| Compound | Symmetry | System | Functional | Remark | Result | lab value |
|---|---|---|---|---|---|---|
| NbCoCuIn(110) surface | F-43m | - | DFT-r2SCAN | - | workfunction 4.71 eV | - |
| CaSnTeO6 | Pna2_1 | - | r2SCAN+U, scaled to measurement | - | Mn²⁺ luminescence energy from r2SCAN+U 2.10 eV | - |
| YCoAl2 | Cmcm | - | DFT-r2SCAN | - | B_0 95 GPa | - |
| Ga3O(NO2)3(NO3)4 | R3 | - | DFT-r2SCAN | - | density ρ 2.40 g/cm^3; energy relative to competing phases 102 meV/atom; cohesion energy 3.88 eV per atom | - |
| TiTa2Co2CuInSn2(100) surface | Imm2 | no spin | DFT-r2SCAN | - | surface formation energy 2.17 J/m² | - |
| Ba16Ru3O20 | Immm | - | DFT-r2SCAN | the magnetic order is undecided | magnetic moment per atom 0.00 μ_B/atom | - |
| Ag2S (silver sulfide) | P4_32_12 | - | DFT-r2SCAN | - | density ρ 6.74 g/cm^3; energy relative to competing phases 30 meV/atom; cohesion energy 2.99 eV per atom | Ag2S (P21/c): cohesive energy 3.03 eV per atom (heats of formation); Ag2S (acanthite (Ag2S III, monoclinic), P21/c): density 7.248 g/cm³ (298 K, X-ray diffraction) |
| ordered Hg0.5Zn0.5Se | Pna2_1 | - | r2SCAN+rVV10 | - | density ρ 6.92 g/cm^3; energy relative to competing phases 20 meV/atom; cohesion energy 2.48 eV per atom | - |
| Li8PbHg4Sn3Te16 | P-4m2 | - | DFT-HSE06 | - | theoretical bandgap energy 0.77 eV | - |
| RbGaH3 | P-62m | neutral v(Ga) | DFT-r2SCAN | - | ΔM_tot per vacancy 1 Bohr magnetons | - |
| Ag16Cd7TcSi8Te8Se24 | Cm | - | r2SCAN+rVV10 | - | density ρ 5.67 g/cm^3; energy relative to competing phases 99 meV/atom; cohesion energy 3.27 eV per atom; N(E_F) 0.00 per eV per atom | - |
| Ti2SnO6 | P4_2/mnm | - | DFT-HSE06 | - | volume per atom 10.9 Å³/atom | - |
| VMnSi4 | P6_422 | - | DFT-r2SCAN | - | shear elastic modulus 165 GPa; tensile modulus 391 GPa | - |
| I-copper(I) tetrathiomolybdate | - | - | r2SCAN+rVV10 | - | density ρ 4.02 g/cm^3; energy relative to competing phases 69 meV/atom; cohesion energy 4.32 eV per atom | - |
| LiCdZnTe3(01-13) surface | P-3m1 | - | r2SCAN+rVV10 | - | surface formation energy 0.48 J/m² | - |
| sinhalite (MgAlBO4) | - | - | DFT-r2SCAN | - | B_0 180 GPa | - |